Computed values

We ran DFT-LDA on Sn₂SeO₅ [P4̄2₁c, no. 114] (constrained to the Sn₂SO₅ lattice) and found that its computed VBM–CBM gap is 2.65 eV.

We ran GGA-PBEsol on α-tantalum hemicarbide and found that its computed VBM–CBM gap is 0.00 eV. In the lab, Ta2C (P-3m1) shows a band gap of 0 eV (a metal, no gap).

We ran HSE06 hybrid DFT on GeSiO₃ [P2/c, no. 13] and found that its computed VBM–CBM gap is 4.50 eV.

When silicon carbide (SiC) [R3̄m, no. 166] is calculated with TPSS, the computed VBM–CBM gap is 0.43 eV. When SiC (6H) is measured, the band gap is 3.02 eV (at low temperature).

We ran GW (G0W0@r2SCAN) on AsSb₃S₃Te₃ [Pm, no. 6] and found that its computed VBM–CBM gap is 0.41 eV.

When ordered Sn₀.₂₅Si₀.₇₅S₂ [C2, no. 5] is calculated with HSE06 hybrid DFT, the computed VBM–CBM gap is 3.52 eV.

We ran HSE06 hybrid DFT on Sr₄Zr₄O₁₁ [Amm2, no. 38] and found that its computed VBM–CBM gap is 1.05 eV.

We ran DFT-LDA on Cs2InBiI6 [Fm-3m] (-1.5% biaxial strain in the (111) plane) and found that its computed VBM–CBM gap is 0.00 eV.

When BaCa3Mg4Bi4H4 [I4mm] is calculated with HSE06 hybrid DFT, the computed VBM–CBM gap is 0.58 eV.

When InGa4N5 [Cm] (at 3 GPa) is calculated with r2SCAN meta-GGA, the computed VBM–CBM gap is 1.47 eV. Experiment gives In0.20Ga0.80N (alloy, P63mc) a band gap of 2.4 eV (film, 298 K, n-type, corrected for Fermi energy using interpolated electron mass, resonant Raman scattering).

We ran GGA-PBEsol on Co4Ag3 [R-3m] (-0.75% uniaxial strain along [11-20]) and found that its computed VBM–CBM gap is 0.00 eV.

We ran DFT-LDA on ordered Ge₀.₄Sn₀.₆S₁.₂Se₀.₈ [P3m1, no. 156] (constrained to the Ti₂Sn₃S₆Se₄ lattice) (remark: doubtful: the gap is so narrow that the bands may be crossed or inverted) and found that its computed VBM–CBM gap is 0.09 eV.

When AgCdGaTe2Se [Cc] (+3% biaxial strain in the (100) plane) is calculated with r2SCAN meta-GGA, the computed VBM–CBM gap is 0.42 eV.

When CuInSi₂O₆ [R3, no. 146] (+0.5% biaxial strain parallel to (0001)) is calculated with HSE06 hybrid DFT, the computed VBM–CBM gap is 2.18 eV.

When IrPt [I4₁/amd, no. 141] is calculated with MS-B86bl, the computed VBM–CBM gap is 0.00 eV.

When SrAu₂GeO₄ [I222, no. 23] (-3% uniaxial deformation along [010]) is calculated with HSE06 hybrid DFT, the computed VBM–CBM gap is 1.34 eV.

We ran r2SCAN meta-GGA on Sr₄Mg₄SnSb₃ [Pm, no. 6] and found that its computed VBM–CBM gap is 0.00 eV.

We ran DD-RSH-CAM on KYIn₂Cl₆ [R3, no. 146] ([11̄00]–[0001] shear strain: +4.5%) and found that its computed VBM–CBM gap is 5.80 eV.

We ran SOGGA on Ca₂Rh₃Zn [R3̄m, no. 166] (+2% uniaxial deformation along [0001]) and found that its computed VBM–CBM gap is 0.00 eV.

We ran HSE06 hybrid DFT on K3WO4F [P-43m] and found that its computed VBM–CBM gap is 6.34 eV.

When Rh₄Ni [R3̄m, no. 166] is calculated with HSEsol, the computed VBM–CBM gap is 0.00 eV.

We ran GGA-PBEsol on Ti₃Nb₂C₄ [C2/m, no. 12] (-1.2% biaxial strain parallel to (010)) and found that its computed VBM–CBM gap is 0.00 eV.

We ran SCAN+rVV10 on Mg₂ScNbO₆ [Fm3̄m, no. 225] and found that its computed VBM–CBM gap is 1.71 eV.

We ran HSE06 hybrid DFT on HfVCoSi₂ [I4̄m2, no. 119] (constrained to the HfZrCoSi₂ lattice) and found that its computed VBM–CBM gap is 0.00 eV.